DFT results

ZnNiTi [Cmcm, no. 63] by r2SCAN meta-GGA → plasma frequency 2.95 eV, rms Fermi velocity 2.95 ×10⁵ m/s, resistivity times mean free path 18.9 ×10⁻¹⁶ Ω m², lowest plasma frequency 2.78 eV, highest plasma frequency 3.08 eV, resistivity times mean free path along best axis 17.8 ×10⁻¹⁶ Ω m²
RuB4 [Pmmn, no. 59] by r2SCAN meta-GGA → elastic constant (C11) 568 GPa, elastic constant (C12) 118 GPa, elastic constant (C13) 44.4 GPa, elastic constant (C22) 597 GPa, elastic constant (C23) 227 GPa, elastic constant (C33) 603 GPa
Ba2SrIn2Bi4 [C2/m] by r²SCAN+rVV10 → band centre from the Fermi level (filled shells, Bi 6s) -11.07 eV, electrons per atom (filled shells, Bi 6p) 4.0, band centre from the Fermi level (filled shells, Bi 6p) -2.44 eV
AlFeKH6 [P312, no. 149] by r2SCAN meta-GGA → bulk over shear modulus 1.91, longitudinal sound speed 5.99 km/s, transverse sound speed 3.32 km/s, mean sound speed 3.70 km/s, Debye temperature 505 K, minimum lattice thermal conductivity 1.5 W/(m K)